First-principles data

Formula, Space group, System, Method, Remark, Result
(101)-oriented TiNb₂Ga₂ surface, P4/mbm, 12.4 Å thick, mBEEF, -, work function 4.01 eV
Bi3Sb5P6Se2, Cm, -, DFT (PBEsol), -, volume 24.2 Å³/atom
ordered Cd₀.₄Zn₀.₆Te, Cm, "neutral Hᵢ defect, 30-atom simulation cell", BEEF-vdW, "doubtful: differences from other cells or methods may come from unequal k-meshes, smearings or other settings", largest spin moment on one atom 0.203 μB
YTl₂InBr₆, R3, "Pb_Tl defect (site 2 of 2), 1/6 substitution", hybrid DFT (HSE06), -, calculated widest gap near the Fermi level 1.813 eV; calculated gap between filled and empty levels 1.113 eV; net spin moment of the cell 1 μB; largest spin moment on one atom 0.239 μB
DyNiSb₂, P4/nmm, "Mn_Ni defect, 25% Mn doping", DFT (PBEsol), -, density of states within about 0.4 eV of the Fermi level 1.549 states/eV per atom; spin polarisation near the Fermi level -63.59 %; net spin moment of the cell 21.33 μB; largest spin moment on one atom 4.664 μB
Y₂Cr₂CSi₂, C2/m, -, HSE12s, -, density of states within about 0.4 eV of the Fermi level 0.307 states/eV per atom
ordered SnS₁.₅Te₀.₅, -, "neutral v_Te defect in a sheet, 36-atom simulation cell", DFT (PBEsol), doubtful, work function 4.98 eV
(101̄0)-oriented Zr₆RuIn surface, R3̄, 9.3 Å thick, DFT (r2SCAN), -, mean distance to the nearest neighbour 2.748 Å; distance between the film's outermost nuclei 8.089 Å; shortest distance between two atoms 2.590 Å
MgInAsSe, R3m, -, DFT (PBEsol), -, calculated band gap 0.52 eV
(101)-oriented Rb₂PdI₆ surface, I4/m, 6.3 Å thick, mTASK, -, ionization energy 5.85 eV
YRu6As4, P-6m2, "Si substituting for As (9-fold site), 1 in 12", DFT (r2SCAN), -, substitution energy -0.91 eV
TaMoS₃Se, P1, -, rVV10, -, lattice constant a 3.331 Å; lattice constant b 5.778 Å; lattice constant c 12.89 Å
(100)-oriented RuIr₂Co surface, I4/mmm, 5.6 Å thick, hybrid DFT (HSE06), doubtful, density of states within about 0.2 eV of the Fermi level 0.610 states/eV per atom
RbKLi2Se2, P4mm, "neutral K vacancy, 48-atom cell", DFT (r2SCAN), -, calculated widest gap near the Fermi level 3.100 eV; calculated gap between filled and empty levels 0.000 eV
MnAu₂Sn₆, Immm, -, DFT (r2SCAN), -, energy of formation -0.03 eV/atom
Ti2CoNiSi2, Pmc21, "neutral Co-on-Ni antisite, 24-atom cell, from the pure elements", DFT (r2SCAN), -, defect formation energy 0.27 eV
Ru₂IrO₆, -, "(0001)-oriented film, around 8 Å thick, {111} surface in the parent cubic setting, substitutional Se on the outermost O sites", DFT (r2SCAN), -, density of states within about 0.2 eV of the Fermi level 0.415 states/eV per atom; spin polarisation near the Fermi level -98.39 %; largest spin moment on one atom 1.267 μB
FrMnF₃, Pm3̄m, "Fe_Mn defect, 1/6 substitution", hybrid DFT (HSE06), -, calculated widest gap near the Fermi level 4.026 eV; calculated gap between filled and empty levels 4.026 eV; net spin moment of the cell 1 μB; largest spin moment on one atom 4.505 μB
(001)-oriented Cu₂RhSe₄ surface, P2/m, 11.4 Å thick, hybrid DFT (HSE06), doubtful: it includes the strain energy of another functional's geometry, surface energy 0.40 J/m2
BaYbLuNiO5, Imm2, -, DFT (r2SCAN), 4f moments left out, largest spin moment on one atom 1.641 μB; energy of mixing from BaYb2NiO5 and BaLu2NiO5 in the Immm structure -0.043 meV/atom
Co4AgSe8, I-4m2, "neutral Se interstitial, 26-atom cell", MGGAC, -, density of states within about 0.4 eV of the Fermi level 0.341 states/eV per atom
HfTaGa, Ima2, -, DFT (r2SCAN), -, density of states within about 0.4 eV of the Fermi level 0.433 states/eV per atom; shear modulus (Hill average) 109.0 GPa; Young's modulus (Hill average) 267.6 GPa; Poisson's ratio (Hill average) 0.227; longitudinal speed of sound in a polycrystal 4.833 km/s; transverse speed of sound in a polycrystal 2.873 km/s
(100)-oriented MgY₂Cu₂ surface, P4/mbm, 7.6 Å thick, DFT-LDA, -, work function 2.85 eV
Ag2PbMnCl6, R-3, -, PBEsol+U, -, net moment 0.50 μB/atom